Simulation summary

Q: What does optB88-vdW//r²SCAN+rVV10 give for the reaction O-H* + Zr(NMe2)4 → O-Zr(NMe2)3* + HNMe2 (Zr(NMe2)4 = tetrakis(dimethylamido)zirconium) at a full inhibitor layer of bis(dimethylamino)dimethylsilane (bound by SiMe2(NMe2)2 + H* → SiC4H12N* + C2H7N; 2.1 per nm²) on amorphous SiO2 with 4.1 OH per nm² (1.45 nm² cell) (remark: not checked against measurements; one patch of a glass that a learned potential made; the slab has a lower form)?
A: The ETS relative to the separated reactants is -0.41 eV, the surface reaction barrier starting from the adsorbed state is 0.59 eV, the reaction energy before product desorption, relative to the separated reactants is -1.45 eV and the ΔE_rxn (separated reactants → separated products) is -0.95 eV.